First-principles data

ZnBe$_{2}$Nb$_{2}$ in P4/mbm, #127 was studied in DFT (r2SCAN), where its cell volume per atom equals 13.2 Å3/atom.